DFT results

formula  symmetry  functional  remark  result
SrBiFeTiO6  R3  r²SCAN+U  -  largest atomic moment 3.94 μB; magnetisation 0.00 T; lead of parallel spins over the best other order -13 meV per magnetic atom
Ni2Pt  Immm  r²SCAN  -  largest atomic moment 0.90 μB; magnetisation 0.64 T; size of the spin polarisation at Fermi level 74 %; lead of parallel spins over the best other order 69 meV per magnetic atom
DyZrPb  P4/nmm  r²SCAN  4f moments left out; the magnetic order is undecided  largest atomic moment 0.09 μB; magnetisation 0.02 T; size of the spin polarisation at Fermi level 16 %; lead of parallel spins over the best other order 1 meV per magnetic atom
Sr2CuNiO4  Amm2  r²SCAN+U  -  largest atomic moment 1.58 μB; magnetisation 0.00 T; lead of parallel spins over the best other order -94 meV per magnetic atom